Simulation summary

According to HSE06, rhombohedral thallium antimony telluride (R-3m, No. 166) has a calculated Eg (direct) of 0.418 eV.